Computed values

Cd1 Hg6 Te7 (Cm, no. 8), substitutional I impurity at the Te site (site 2 of 7), 1 in 21
functional: PBEsol
remark: doubtful
substitution energy E_sub: -0.14 eV

beta-SeO2 (Pmc2_1, no. 26), substitutional Cd impurity at the Se site (site 1 of 2), 1 in 16
functional: LDA
substitution energy E_sub: -0.44 eV

NbIr (P4/mmm), Y substituting for Nb, 1 in 16
functional: vdW-DF3-opt1
remark: doubtful: it includes the strain energy of another functional's geometry
substitution energy E_sub: 0.52 eV

Cu2 S3 Si1 (Cmc2_1, no. 36), substitutional Sn impurity at the Cu site, 1 in 12
functional: PBEsol
substitution energy E_sub: 2.26 eV

C2 Ca1 Rh1 Ru1 (I-4m2, no. 119), substitutional Pd impurity at the Ru site, 1 in 5
functional: HSE06
substitution energy E_sub: 0.85 eV

K3 Na1 Sn2 Zn2 (Pm, no. 6), substitutional Ca impurity at the K site (site 3 of 3), 1 in 12
functional: optB88-vdW
remark: doubtful: it includes the strain energy of another functional's geometry
substitution energy E_sub: -0.05 eV

Nb, substitutional Pd atom, 1 in 32
functional: optPBE-vdW
substitution energy E_sub: -0.69 eV

N4 Y3 Zr2 (P-3m1, no. 164), substitutional W impurity at the Zr site, 1 in 8
functional: MACE-MPA-0 (machine-learned potential)
substitution energy E_sub: 3.42 eV

Cs2KMoF6 (Fm-3m), Ba substituting for Cs, 1 in 6
functional: r2SCAN+D3(BJ)-ATM
substitution energy E_sub: 0.85 eV

As1 Ta1 (I4_1md, no. 109), substitutional W impurity at the Ta site, 1 in 18
functional: PBEsol
substitution energy E_sub: 1.29 eV

lautite (CuAsS) (Pnma, no. 62), substitutional Br impurity at the S site, 1 in 8
functional: HSE06
substitution energy E_sub: 1.02 eV

α-AgGaO2 (R-3m), Al substituting for Ag, 1 in 7
functional: HSE06
remark: doubtful: it includes the strain energy of another functional's geometry
substitution energy E_sub: -0.75 eV

Ir1 Nb1 Ta2 (P4_2/mmc, no. 131), substitutional Ag impurity at the Ir site, 1 in 8
functional: MACE-MPA-0 (machine-learned potential)
substitution energy E_sub: 2.82 eV

C2 Nb3 P2 Ti1 (P3m1, no. 156), substitutional S impurity at the P site (next to 3 Nb and 3 Ti), 1 in 8
functional: BEEF-vdW
remark: doubtful: it includes the strain energy of another functional's geometry
substitution energy E_sub: -0.45 eV

Al1 Pt5 Si1 (P4/mmm, no. 123), substitutional Zn impurity at the Al site, 1 in 4
functional: PBEsol
remark: doubtful
substitution energy E_sub: 1.70 eV

Ca3 La1 Sr2 Te6 (C2/m, no. 12), substitutional K impurity at the Sr site, 1 in 6
functional: PET-OMat-S (machine-learned potential)
substitution energy E_sub: 0.65 eV

Ge3 Se3 Sn1 Te1 (R3m, no. 160), substitutional Ga impurity at the Sn site, 1 in 4
functional: PBEsol
substitution energy E_sub: 0.16 eV

Cd3 Mg3 S5 Se1 (Pm, no. 6), substitutional Ag impurity at the Mg site (site 3 of 3), 1 in 6
functional: r²SCAN
substitution energy E_sub: 4.03 eV

Cd5 Hg1 Se6 (Cm, no. 8), substitutional As impurity at the Se site (site 4 of 6), 1 in 18
functional: r²SCAN
substitution energy E_sub: 2.21 eV

MgBi2O6 (P42/mnm), Cr substituting for Bi, 1 in 8
functional: r2SCAN+rVV10
substitution energy E_sub: -2.17 eV

A15 Cr3Ir, substitutional W impurity at the Ir site, 1 in 8
functional: r2SCAN+rVV10
substitution energy E_sub: 0.85 eV

Ag4 Al1 Cu3 (P3m1, no. 156), substitutional Ga impurity at the Al site, 1 in 4
functional: PBEsol
substitution energy E_sub: 0.08 eV

D022 NbPd3 (I4/mmm, no. 139), substitutional Zr impurity at the Pd site (site 1 of 2), 1 in 27
functional: r2SCAN-L
remark: doubtful: it includes the strain energy of another functional's geometry
substitution energy E_sub: 0.50 eV

Ti2AgAl3 (R-3m), Sn substituting for Al, 1 in 12
functional: rMS-RPBEl
remark: doubtful: it includes the strain energy of another functional's geometry
substitution energy E_sub: 0.70 eV